| Formula | Symmetry | Case | experimental value | Functional | Remark | Result |
|---|---|---|---|---|---|---|
| CoNb3S6 | P6322 | - | - | DFT (PBEsol) | - | density of states within about 0.4 eV of the Fermi energy 0.495 states/eV per atom |
| rock-salt NaCl | Fm-3m | (001) surface, 11.2 Å film | NaCl (Fm-3m): ionisation energy 9 eV | vdW-DF-cx | - | IP 6.45 eV |
| tantalum titanium carbide (Ta2TiC3) | Immm, no. 71 | (010) surface plane, thickness t = 8.9 Å | - | DFT (PBE) | - | calculated Eg 0.00 eV |
| HfZr3N4 | Pm-3m | - | - | DFT (PBEsol) | - | density of states within about 0.4 eV of the Fermi energy 0.321 states/eV per atom; energy relative to the composition-weighted average of HfN and ZrN in their Fm-3m forms 2.174 meV per atom |
| PtTe2 | P-3m1 | neutral Pt-on-Te antisite, 27-atom cell, Pt-rich | - | DFT (PBEsol) | doubtful: it includes the strain energy of another functional's geometry | defect formation enthalpy ΔHf 1.21 eV |
| antifluorite Be2B | Fm-3m, no. 225 | (111) surface plane, thickness t = 10.6 Å | - | PET-OMat-S (machine-learned potential) | - | surface energy γ 1.47 J/m² |
| tungsten arsenide (WAs2) | C2/m, no. 12 | - | - | DFT (PBE) | - | smallest interatomic separation 2.471 angstrom |
| zinc blende ZnS | F-43m, no. 216 | (110) surface plane, thickness t = 11.6 Å | - | PET-OMAD-S (machine-learned potential) | - | surface energy γ 0.51 J/m² |